First-principles data

## BrFeNaO6 [P312, trigonal]
DFT-PBEsol results
K0: 65 GPa

## AgNi [Pm-3m, cubic]
PET-OMat-S (machine-learned potential) results
K0: 132 GPa

## In2B5N6P [R3m]
PET-MAD-S 1.6 (machine-learned potential) results
K0: 211 GPa

## CdS5Sr4 [I4/mmm, tetragonal]
SevenNet-l3i5+D3(BJ) (machine-learned potential) results
K0: 55 GPa

## SSeSnZn [Cm, monoclinic]
DFT-PBEsol results
K0: 13 GPa

## Ca2MgSi3 [R-3m, rhombohedral]
DFT-PBEsol results
K0: 61 GPa

## silver antimony disulfide [Pnma, orthorhombic]
SevenNet-0+D3(BJ) (machine-learned potential) results
K0: 40 GPa

## AlBGaInSb4 [P222, orthorhombic]
DFT-PBEsol results
K0: 57 GPa

## Au4CdSc [F-43m, cubic]
DFT-PBEsol results
K0: 134 GPa

## Ag2Cu3Ta [P4mm, tetragonal]
DFT-PBEsol results
K0: 156 GPa

## Au6Nb2Ta [R-3m, rhombohedral]
PET-MAD-S 1.6 (machine-learned potential) results
K0: 172 GPa

## Be2Cd2SeTe3 [Fmm2]
DFT-PBEsol results
K0: 52 GPa